Computed values

- cubic Mg2Hf3Se8 (P2_13, cubic), lithium interstitial (Li_i): r²SCAN+rVV10 ΔV on adding one Li atom 5.3 Å^3, net cell magnetic moment change ΔM for one added Li atom 0.00 μ_B
- tetragonal Mg2SnTe4 (I-4, tetragonal), lithium interstitial (Li_i): r²SCAN+rVV10 ΔV on adding one Li atom 25.2 Å^3, net cell magnetic moment change ΔM for one added Li atom 0.00 μ_B
- Li10Sr5Ge4SiO20 (P1), interstitial Li: r2SCAN ΔV on adding one Li atom 11.9 Å^3